According to r2SCAN+rVV10 with HSE06 band edges, nitrogen at the tellurium position in Ag2In2TeSe3 [C2, monoclinic] (optimal growth conditions for forming the defect) has an E_f(q = 0, E_F = E_VBM) of 3.76 eV and an E_f(q = -1, E_F = E_VBM) of 3.81 eV.